Simulation summary

compound  space group  functional  formation energy [eV/atom]
NiZnAl4  I41/amd  r²SCAN+rVV10  -0.25
Sc2RuNi  Fm-3m  MS2  -0.53